Calculated properties

Calculations on PbMn2O6 in P-31m with SOGGA (remark: not the ground state) yield a volume of 10.7 Å³/atom.
With r2SCAN+D3(BJ), we obtain for Bi2Se2BrCl in Pm a highest zone-centre vibration of the computed cell of 187.3 cm⁻¹.
With MS1, we obtain for TaCuAl in I4mm a computed band gap of 0.00 eV.
With GGA-PBEsol, we obtain for NaCaSeCl in R3m a mean electron effective mass of 0.33 m_e.
Calculations on Hg3Zn5S5Se3 in P3m1 (+1.2% biaxial strain in the (0001) plane) with SCAN0 yield a computed band gap of 1.60 eV.
With PET-MAD-S 1.6 (machine-learned potential), we obtain for Cd3HgSeS2Te in Cm a volume of 28.6 Å³/atom.
Calculations on LiTi2IO6 in R3 with GGA-PBEsol yield a bulk modulus of 126 GPa.
With GGA-PBEsol, we obtain for Rh3CoGa2 in P2/m (remark: doubtful: it relaxed to a cell whose proportions differ from the given one's by over 8%) a lowest optical phonon at the zone centre (negative if imaginary) of 68.84 cm⁻¹.
Calculations on ordered AlP0.75Sb0.25 in Amm2 with optPBE-vdW yield a lowest optical phonon at the zone centre (negative if imaginary) of 63.96 cm⁻¹.
Calculations on Cs2RbIrH6 in Fm-3m with PET-OMAD-S+D3(BJ) (machine-learned potential) yield a bulk modulus of 28 GPa.
Calculations on TiSiC2 in P-4m2 (+2.4% uniaxial strain along [100]) with r²SCAN (remark: without LO-TO splitting) yield a highest zone-center phonon frequency of 758 cm-1.
With GGA-PBEsol, we obtain for W2SiGe in P2/m a Poisson's ratio (Hill average) of 0.355, a longitudinal speed of sound in a polycrystal of 4.847 km/s, a transverse speed of sound in a polycrystal of 2.295 km/s and an elastic Debye temperature of 312.9 K.
Calculations on In2Al3As2Sb3 in R3m (-1.5% biaxial strain in the (0001) plane) with TASK yield a computed smallest direct gap of 1.136 eV.
Calculations on In3AlN3Sb in Cm with r²SCAN yield a density of states within about 0.2 eV of the Fermi level of 0.033 states/eV per atom.
With GGA-PBEsol, we obtain for BaMgAg2Si in I-4m2 (on the lattice of BaMgAg2Al) a resistivity times mean free path, ρλ (along c) of 29.98 10⁻¹⁶ Ω m².
With HSE, we obtain for Ca2SiSe5 in Cm (remark: doubtful) a hole mass (harmonic mean over directions) of 0.635 m_e.
With SevenNet-0 (machine-learned potential), we obtain for Mg2Pd3Zn in P4/mmm (remark: doubtful: it relaxed to a cell whose proportions differ from the given one's by over 8%) a bulk modulus of 110 GPa.
With GGA-PBEsol, we obtain for Ag4HfTe3S in Cm a hole mass (harmonic mean over directions) of 0.803 m_e, a shear modulus (Hill average) of 16.80 GPa, a Young's modulus (Hill average) of 44.99 GPa, a Poisson's ratio (Hill average) of 0.339 and a longitudinal speed of sound in a polycrystal of 3.142 km/s.
With GGA-PBEsol, we obtain for MgIrZn2 in I-4m2 a resistivity times mean free path, ρλ (mean over directions) of 11.74 10⁻¹⁶ Ω m², a resistivity times mean free path, ρλ (in the basal plane) of 12.06 10⁻¹⁶ Ω m², a resistivity times mean free path, ρλ (along c) of 11.14 10⁻¹⁶ Ω m² and a Poisson's ratio (Hill average) of 0.349.
With GGA-PBEsol, we obtain for AuSiAs in R3m (remark: doubtful) a mean electronic relative permittivity of 13.61 and a long-wavelength refractive index (mean over directions) of 3.689.
Calculations on Ag2BrI3 in Pm with PBEsol+D3(BJ) yield a density of states within about 0.4 eV of the Fermi level of 0.591 states/eV per atom.
Calculations on Sr2NiAuN in P4/mmm with r²SCAN yield a formation energy of -0.68 eV/atom.
With GGA-PBEsol, we obtain for CaCuSiGe2 in I4mm a density of states within about 0.2 eV of the Fermi level of 0.224 states/eV per atom, a Drude plasma energy (mean over directions) of 5.501 eV, a Drude plasma energy (in the basal plane) of 6.481 eV, a Drude plasma energy (along c) of 2.603 eV, a resistivity times mean free path, ρλ (mean over directions) of 18.16 10⁻¹⁶ Ω m² and a resistivity times mean free path, ρλ (in the basal plane) of 13.61 10⁻¹⁶ Ω m².
With rMS-RPBEl, we obtain for Hf2IrRh in Fm-3m a volume of 17.1 Å³/atom.